DFT results

r2SCAN predicts that Cu2CdCl4 (space group P-42m) (on the lattice of Cu2ZnCl4) has a mean nearest-neighbour (NN) spacing of 2.318 angstrom and a mean Cd-site bond distance (CN = 4) of 2.459 angstrom.

r2SCAN predicts that MgHfZrIn (space group P2/m) (remark: doubtful: the k-mesh, or the interpolation on it, may be too coarse) has a mean nearest-neighbour (NN) spacing of 3.097 angstrom.

HSE06+D3 gives TeSe₂ (space group C2) (-3% uniaxial strain along [010], other dimensions held) a mean nearest-neighbour (NN) spacing of 2.443 angstrom, a min. Se–1NN distance of 2.379 angstrom and a maximum first-shell Se–neighbour separation r_max of 2.572 angstrom.

r2SCAN predicts that TiAs (space group P6₃/mmc) (+4.5% uniaxial strain along [11-20], other dimensions held) has a mean nearest-neighbour (NN) spacing of 2.578 angstrom, a min. Ti–1NN distance of 2.552 angstrom and a maximum first-shell Ti–neighbour separation r_max of 2.689 angstrom.

r2SCAN predicts that SrZn₂F₆ (space group C2/m) (+2.4% biaxial strain in the (001) plane, other dimensions held) has a mean nearest-neighbour (NN) spacing of 2.065 angstrom, a min. Zn–1NN distance of 1.962 angstrom and a maximum first-shell Zn–neighbour separation r_max of 2.113 angstrom.

r2SCAN predicts that TaAu (space group P2₁/m) (on the lattice of VAu) has a mean nearest-neighbour (NN) spacing of 2.741 angstrom and a mean Ta-site bond distance (CN = 12) of 2.811 angstrom.

r2SCAN predicts that GaAlAs₂ (space group C2/m) (on the lattice of GaAlP2) has a mean nearest-neighbour (NN) spacing of 2.373 angstrom and a mean As-site bond distance (CN = 4) of 2.375 angstrom.

r2SCAN predicts that wurtzite CdO (+2% uniaxial strain along [1-100], other dimensions held) has a mean nearest-neighbour (NN) spacing of 2.215 angstrom, a min. Cd–1NN distance of 2.215 angstrom and a maximum first-shell Cd–neighbour separation r_max of 2.245 angstrom.

r2SCAN predicts that KGeO₆I (space group P312) (+2.4% uniaxial strain along [1-100], other dimensions held) has a mean nearest-neighbour (NN) spacing of 1.994 angstrom, a min. Ge–1NN distance of 1.906 angstrom and a maximum first-shell Ge–neighbour separation r_max of 1.925 angstrom.

r2SCAN predicts that B₃P₂Sb (space group P3m1) (+1.5% biaxial strain in the (0001) plane, other dimensions held) has a mean nearest-neighbour (NN) spacing of 2.006 angstrom, a min. Sb–1NN distance of 2.169 angstrom and a maximum first-shell Sb–neighbour separation r_max of 2.302 angstrom.

r2SCAN predicts that In₄BNP₄ (space group R3m) (on the lattice of Ga4BNP4) has a mean nearest-neighbour (NN) spacing of 2.123 angstrom and a mean radius of the first coordination shell around the indium site of 2.256 angstrom.

r2SCAN gives Sr2PtSe (space group P4/mmm) (on the lattice of Ba2PtSe) a mean nearest-neighbour (NN) spacing of 3.263 angstrom and a mean Sr-site bond distance (CN = 6) of 3.264 angstrom.

HSE06+D3 predicts that CaClI (space group C2/m) (+3% uniaxial strain along [001], other dimensions held) has a mean nearest-neighbour (NN) spacing of 2.894 angstrom, a min. Ca–1NN distance of 2.762 angstrom and a maximum first-shell Ca–neighbour separation r_max of 2.776 angstrom.

r2SCAN predicts that CsKS (space group R3̄m) (on the lattice of CsKSe) has a mean nearest-neighbour (NN) spacing of 3.314 angstrom and a mean S-site bond distance (CN = 8) of 3.501 angstrom.

HSE06 gives ZnO (space group F4̄3m) (-2.4% uniaxial strain along [110], other dimensions held) a mean nearest-neighbour (NN) spacing of 1.962 angstrom, a min. O–1NN distance of 1.962 angstrom and a maximum first-shell O–neighbour separation r_max of 1.964 angstrom.

r2SCAN predicts that B3 BeTe (-2.25% uniaxial strain along [110], other dimensions held) has a mean nearest-neighbour (NN) spacing of 2.424 angstrom, a min. Be–1NN distance of 2.424 angstrom and a maximum first-shell Be–neighbour separation r_max of 2.443 angstrom.

r2SCAN gives Rb₂LiIrBr₆ (space group P3̄m1) (on the lattice of Cs2LiIrBr6) a mean nearest-neighbour (NN) spacing of 2.753 angstrom and a mean Rb-site bond distance (CN = 18) of 4.146 angstrom.

HSE06 gives CdSe (space group P4₂/mnm) (+3.6% shear strain between [110] and [001]) a mean nearest-neighbour (NN) spacing of 2.632 angstrom, a min. Se–1NN distance of 2.629 angstrom and a maximum first-shell Se–neighbour separation r_max of 2.696 angstrom.

r2SCAN predicts that Zr2CuAs4 (space group P-4m2) (+1.5% biaxial strain in the (001) plane, other dimensions held) has a mean nearest-neighbour (NN) spacing of 2.623 angstrom, a min. Cu–1NN distance of 2.409 angstrom and a maximum first-shell Cu–neighbour separation r_max of 2.409 angstrom.

r2SCAN predicts that ScTiInAl (space group I4/mmm) (on the lattice of ZrScInAl) has a mean nearest-neighbour (NN) spacing of 2.997 angstrom and a mean Ti-site bond distance (CN = 12) of 3.079 angstrom.

r2SCAN gives C15 TiCo₂ (space group Fd3̄m) (+3% biaxial strain in the (110) plane, other dimensions held) a mean nearest-neighbour (NN) spacing of 2.483 angstrom, a min. Ti–1NN distance of 2.747 angstrom and a maximum first-shell Ti–neighbour separation r_max of 2.922 angstrom.

r2SCAN gives SnSiGe₂ (space group P3m1) (+3% biaxial strain in the (0001) plane, other dimensions held) a mean nearest-neighbour (NN) spacing of 2.540 angstrom, a min. Si–1NN distance of 2.550 angstrom and a maximum first-shell Si–neighbour separation r_max of 2.633 angstrom.

r2SCAN predicts that Sc2InGa3N6 (space group P-3m1) (on the lattice of Sc2InAl3N6) has a mean nearest-neighbour (NN) spacing of 2.135 angstrom and a mean Ga-site bond distance (CN = 6) of 2.112 angstrom.

r2SCAN gives CuTlSe2 (space group I-42d) (on the lattice of CuInSe2) a mean nearest-neighbour (NN) spacing of 2.450 angstrom and a mean Tl-site bond distance (CN = 4) of 2.682 angstrom.

r2SCAN predicts that ceria (CeO₂) (space group Fm3̄m) (+2% biaxial strain in the (001) plane, other dimensions held) has a mean nearest-neighbour (NN) spacing of 2.385 angstrom, a min. O–1NN distance of 2.385 angstrom and a maximum first-shell O–neighbour separation r_max of 2.385 angstrom.

r2SCAN gives Au₅Sn (space group R32) (+1.5% uniaxial strain along [0001], other dimensions held) a mean nearest-neighbour (NN) spacing of 2.939 angstrom, a min. Sn–1NN distance of 2.962 angstrom and a maximum first-shell Sn–neighbour separation r_max of 3.000 angstrom.

r2SCAN predicts that PbO (space group P213) (on the lattice of SnO) has a mean nearest-neighbour (NN) spacing of 2.260 angstrom and a mean Pb-site bond distance (CN = 3) of 2.260 angstrom.

r2SCAN predicts that CsAgPbF₆ (space group P312) (on the lattice of CsNaPbF6) has a mean nearest-neighbour (NN) spacing of 2.208 angstrom and a mean Ag-site bond distance (CN = 6) of 2.409 angstrom.

r2SCAN predicts that MoGe (space group Pm-3m) (on the lattice of MoSi) has a mean nearest-neighbour (NN) spacing of 2.624 angstrom and a mean Ge-site bond distance (CN = 8) of 2.624 angstrom.

r2SCAN gives In4NP3 (space group R3m) (+3% biaxial strain in the (0001) plane, other dimensions held) a mean nearest-neighbour (NN) spacing of 2.450 angstrom, a min. P–1NN distance of 2.555 angstrom and a maximum first-shell P–neighbour separation r_max of 2.584 angstrom.

PBEsol predicts that Mn₂FeSi (space group P4/mmm) (on the lattice of Mn2FeZn) has a mean nearest-neighbour (NN) spacing of 2.472 angstrom and a mean Si-site bond distance (CN = 14) of 2.635 angstrom.

r2SCAN gives HfRhPt (space group Imm2) (on the lattice of TaRhPt) a mean nearest-neighbour (NN) spacing of 2.750 angstrom and a mean Hf-site bond distance (CN = 12) of 2.795 angstrom.